Within r2SCAN with HSE06 band edges, Mo on Zr's site in PbZrO3 [Pbam] (remark: a further charge may be stable) is found to have a highest stable charge of 2 e.

Within ωB97M-V/SMD//B3LYP-D4, aqueous-phase rupture of the Sn–N linkage in Sn(OH)$_{3}$-NHSn(OH)$_{3}$, a molecular model of surface-oxidised tin nitride, by water alone (3 extra explicit H2O, pure water, hydrolysis reaction) (remark: this method missed its lab check; the change with temperature is unreliable; the metal has fewer neighbors than in many solids, so may react far more easily than its film; the metal may hold too few waters; ωB97M-V's barriers on metals are below measured ones; forms with a further bridge, which can be much lower, were left out) is found to have a Gibbs energy barrier at 80 °C (largest rise from the reactants or any minimum reached first) of 70.7 kJ/mol, a log10 of the Eyring rate per bond in s⁻¹ (80 °C, in pure water) of 2.4, a Gibbs energy barrier at 160 °C (largest rise from the reactants or any minimum reached first) of 72.9 kJ/mol and a log10 of the Eyring rate per bond in s⁻¹ (160 °C, in pure water) of 4.2.